Computed values

- Cs2SnBr3Cl3 (space group Fmm2, No. 42): rSCAN ΔH_mix relative to Cs2SnCl6 (Fm-3m) and Cs2SnBr6 (Fm-3m) 4.602 meV/atom